Simulation summary

With PW6B95-D3(BJ)//ωB97X-D3(BJ), we obtain for the gas-phase insertion pathway from WF₆ + SiF₂ to W(SiF₃)F₅ (remark: the same calculation in ωB97M-V missed its lab check on transition metals' reaction enthalpies) a reaction enthalpy at 298 K of -103.1 kJ/mol.
With CCSD(T)//PBE0-D3(BJ), we obtain for the gas-phase reaction CH3CH(CH3)NC(CH3)NC(CH3)CH3 → CH3CHNC(CH3)NC(CH3)CH3 + CH3 (remark: not checked against measurements) a reaction enthalpy at 298 K of 317.7 kJ/mol.